Computed values

## non-crystalline In–Ga–Zn oxide with [In]:[Ga]:[Zn] = 1:3:2, O atom (bonded to 2 Ga and 2 Zn; 2.50 Å from the defect) at an O vacancy holding two H (charge 0; as two H on metals; the missing O was bonded to 1 Ga and 3 Zn; nearest metals Zn at 1.7 Å, Zn at 2.0 Å, Ga at 2.3 Å, Zn at 2.9 Å and Ga at 3.2 Å)
LAK on r2SCAN geometries results
remark: such values missed their lab check; a learned potential made the glass
¹⁷O NMR quadrupolar coupling parameter C_Q: 2.77 MHz